DFT results

Calculations on CrFePtPd in No. 25 with DFT (PBEsol) yield a maximum first-shell bond length around iron of 2.698 angstrom.